monoclinic Nb$_{2}$Ta$_{4}$W [Cm, monoclinic] by PBEsol -> N(E) within ~0.4 eV of E$_{F}$ 1.169 states/eV per atom, mixing energy relative to WNb$_{6}$ and WTa$_{6}$ in the C2/m structure -1.445 meV atom⁻¹
Mg2FeRh4Ge [P4/mmm] by r2SCAN+rVV10 -> N(E) within ~0.4 eV of E$_{F}$ 0.234 states/eV per atom, spin polarization P close to the Fermi level 0.34 %, maximum atom-resolved spin moment 3.531 μB
tetragonal Co$_{2}$V$_{2}$Zn [P4/mbm, tetragonal] by PBEsol -> N(E) within ~0.4 eV of E$_{F}$ 0.794 states/eV per atom
monoclinic Sb$_{8}$Te$_{3}$ [C2/m, monoclinic], neutral point defect Sb$_{\mathrm{i}}$, 33-atom supercell by HSE06+D3(BJ) -> N(E) within ~0.4 eV of E$_{F}$ 0.229 states/eV per atom